Computed values

[r²SCAN] non-crystalline NbN, NM calculation (remark: a learned potential made the glass): mean Bader charge of N = -1.64 e, mean Bader charge of Nb = 1.64 e